Computed values

Formula & System & Method & Remark & E_rel (refs. bulk P42/mnm rutile and free HF, 0 K) [meV per cation] & Total energy of the uncleaved crystal relative to that of bulk rutile (space group P42/mnm) [meV per cation] \\
\hline
brookite TiO2(010) (Pbca, free-standing slab, 6 cation layers) & indices for (a, b, c) = (9.2, 5.4, 5.1) Å, 2 HF(ads) per 47 Å² on each side & LDA on r2SCAN+rVV10 geometries & not checked against measurements; these methods wrongly put other TiO2 phases below rutile & -25.2 & -31.7 \\